Q: What does a mean-field microkinetic model on r2SCAN+rVV10//rev-vdW-DF2 (worse than guessing on published processes) give for thermal ALD of TiAl on Al-terminated γ-TiAl(110) from Ti(N(CH3)2)3Cp, then AlCl3, then H2 (doses: 10 Pa for 2 s then 100 Pa for 10 s then 100 Pa for 10 s, with 5 s purges) (remark: this model missed its lab check; the model has no sink for the precursor's carbon, so any that stays limits growth; saturation is unsure, as dense layers rebuild the surface; the slab's lower magnetic state isn't used; no growth of TiAl, with solid TiC favoured; that may be false, as this functional puts deposition too far uphill)?
A: The net Al deposition per ALD cycle at 100 °C is 0.00 atoms/nm², the net Ti deposition per ALD cycle at 100 °C is 0.00 atoms/nm², the net Al deposition per ALD cycle at 200 °C is 0.00 atoms/nm² and the net Ti deposition per ALD cycle at 200 °C is 0.00 atoms/nm².

Task: estimate the a mean-field microkinetic model on rev-vdW-DF2 (worse than guessing on published processes) result for thermal ALD of Al3Ti on Al-terminated Al3Ti(110) from Ti(N(CH3)2)2Cl2, then AlCl3, then H2 (doses: 10 Pa for 2 s then 100 Pa for 10 s then 100 Pa for 10 s, with 5 s purges) (remark: this model missed its lab check; growth from the precursor alone may be false; the model has no sink for the precursor's carbon, so any that stays limits growth; saturation is unsure, as dense layers rebuild the surface; no growth of Al3Ti; that may be false, as this functional puts deposition too far uphill).
Answer: net Al deposition per ALD cycle at 100 °C 0.00 atoms/nm² and net Ti deposition per ALD cycle at 100 °C 0.00 atoms/nm²

Task: estimate the a mean-field microkinetic model on optB88-vdW//rev-vdW-DF2 (worse than guessing on published processes) result for the thermal ALD recipe for CoAl that alternates Co(CH2CHCH2)(CO)3 (first) and AlH3(N(CH3)3) (second) on (110)-oriented, Al/Co-terminated CoAl (doses: 10 Pa for 2 s then 100 Pa for 10 s, with 5 s purges) (remark: this model missed its lab check; growth from the precursor alone may be false; the model has no sink for the precursor's carbon, so any that stays limits growth; the cycles deposit an excess of the co-reactant's metal, off the film's composition, with solid Al2O3 favoured; the co-reactant alone keeps depositing its own metal).
Answer: net Al deposition per ALD cycle at 100 °C 1.4e+06 atoms/nm² and net Co deposition per ALD cycle at 100 °C 0.31 atoms/nm²

Task: estimate the a mean-field microkinetic model on rev-vdW-DF2 (worse than guessing on published processes) result for thermal ALD of IrAl on Al/Ir-terminated IrAl(110) using IrCl(CO)3, Al(CH3)3 and H2 in sequence (doses: 10 Pa for 2 s then 100 Pa for 10 s then 100 Pa for 10 s, with 5 s purges) (remark: this model missed its lab check; growth from the precursor alone may be false; the model has no sink for the precursor's carbon, so any that stays limits growth; saturation is unsure, as dense layers rebuild the surface; self-limited growth, off the film's composition, with solid C favoured).
Answer: net Al deposition per ALD cycle at 300 °C 3.3 atoms/nm² and net Ir deposition per ALD cycle at 300 °C 23 atoms/nm²

Q: What does a mean-field microkinetic model on rev-vdW-DF2 (worse than guessing on published processes) give for thermal ALD of RuAl on Al-terminated RuAl(100) from Ru(Me-amd)2(CO)2, then Al(N(CH3)2)3, then H2 (doses: 10 Pa for 2 s then 100 Pa for 10 s then 100 Pa for 10 s, with 5 s purges, Me-amd: N,N'-dimethylacetamidinate) (remark: this model missed its lab check; depends on steps whose barriers are unknown; growth from the precursor alone may be false; the precursor already loosens a ligand as it lands; the model has no sink for the precursor's carbon, so any that stays limits growth; no growth of RuAl, with solid C favoured; that may be false, as this functional puts deposition too far uphill)?
A: The net Al deposition per ALD cycle at 100 °C is 0.00 atoms/nm² and the net Ru deposition per ALD cycle at 100 °C is 0.00 atoms/nm².

Q: What does a mean-field microkinetic model on r2SCAN+rVV10//rev-vdW-DF2 (worse than guessing on published processes) give for thermal ALD of NiAl on Al/Ni-terminated NiAl(110) from Ni(iPr-dad)2, then Al(N(CH3)2)3, then H2 (doses: 10 Pa for 2 s then 100 Pa for 10 s then 100 Pa for 10 s, with 5 s purges, iPr-dad: 1,4-diisopropyl-1,4-diazabutadiene) (remark: this model missed its lab check; the model has no sink for the precursor's carbon, so any that stays limits growth; no growth of NiAl, with solid AlN favoured; that may be false, as this functional puts deposition too far uphill; not yet steady)?
A: The net Al deposition per ALD cycle at 100 °C is 0.016 atoms/nm², the net Ni deposition per ALD cycle at 100 °C is 0.0057 atoms/nm², the net Al deposition per ALD cycle at 200 °C is 0.00 atoms/nm², the net Ni deposition per ALD cycle at 200 °C is 0.00 atoms/nm², the net Al deposition per ALD cycle at 300 °C is 0.70 atoms/nm² and the net Ni deposition per ALD cycle at 300 °C is 0.016 atoms/nm².

Task: estimate the a mean-field microkinetic model on optB88-vdW//rev-vdW-DF2 (worse than guessing on published processes) result for thermal ALD of Al3Sc on Al/Sc-terminated Al3Sc(111) from Sc(MeCp)3, then Al(CH3)2Cl, then H2 (doses: 10 Pa for 2 s then 100 Pa for 10 s then 100 Pa for 10 s, with 5 s purges) (remark: this model missed its lab check; growth from the precursor alone may be false; the precursor already loosens a ligand as it lands; the model has no sink for the precursor's carbon, so any that stays limits growth; no growth of Al3Sc, with solid Al4C3 favoured; that may be false, as this functional puts deposition too far uphill).
Answer: net Al deposition per ALD cycle at 100 °C 0.00 atoms/nm² and net Sc deposition per ALD cycle at 100 °C 0.00 atoms/nm²